| Formula | Symmetry | System | Functional | Result |
|---|---|---|---|---|
| BN | F-43m | C on N's site next to interstitial H, charge 0, Cs symmetry | RPBE at r2SCAN's lattice | H–C bond length at the defect 1.082 Å |
| 3C-silicon carbide | - | defect pair of a H interstitial and a H interstitial (H_{i}–H_{i}), 3C host, defect with charge 0 and Cs point-group symmetry | HSE06 at r2SCAN's lattice | H–C bond length at the defect 1.079 Å; shortest H–Si bond length at the defect 1.470 Å |